Computed values

We ran r²SCAN on NdRh2Si2 (I4/mmm) and found that its reflectance (450 nm) is 38 %, its reflectance (550 nm) is 51 %, its reflectance (633 nm) is 54 % and its reflectance (650 nm) is 55 %.

When GaRhRuSc (#47) is calculated with r²SCAN, the reflectance (450 nm) is 46 %, the reflectance (550 nm) is 47 %, the reflectance (633 nm) is 45 % and the reflectance (650 nm) is 44 %.

We ran r2SCAN+rVV10 on Sc2La3Se7 (#12) and found that its reflectance (450 nm) is 31 %, its reflectance (550 nm) is 25 %, its reflectance (633 nm) is 22 % and its reflectance (650 nm) is 22 %.

We ran r2SCAN+rVV10 on Bi3La4Sr2N2 (#139) and found that its reflectance (450 nm) is 41 %, its reflectance (550 nm) is 33 %, its reflectance (633 nm) is 33 % and its reflectance (650 nm) is 32 %.